| crystal | space group | case | theory | remark | highest phonon wavenumber at q = 0 (without LO–TO splitting) [cm⁻¹] |
|---|---|---|---|---|---|
| Zr₂SnAsTe₂ | P-4m2 | - | r2SCAN+D3(BJ) | without LO-TO splitting | 218 |
| RbCO3 | R-3c | - | SevenNet-l3i5 (machine-learned potential) | without LO-TO splitting | 1398 |
| TaGeAs | I4mm | - | DFT-LDA | without LO-TO splitting | 247 |
| La7In | Fm-3m | +1.5% uniaxial strain along [110] | PET-MAD-S 1.6 (machine-learned potential) | doubtful: this method may have relaxed the cell to another structure than the given one; without LO-TO splitting | 96 |
| Pd₂CuAl₃ | P-3m1 | - | MACE-MPA-0 (machine-learned potential) | without LO-TO splitting | 278 |
| MgCd3S4 | R3m | -4.5% biaxial strain in the (10-10) plane, other dimensions held | r²SCAN | without LO-TO splitting | 410 |
| ordered Ga₀.₆Al₀.₄As₀.₆P₀.₄ | Cm | +1.5% shear strain between [001] and [010] | HSE | without LO-TO splitting | 435 |
| Al₃P₂As | Imm2 | - | GFN1-xTB (tight binding) | without LO-TO splitting | 402 |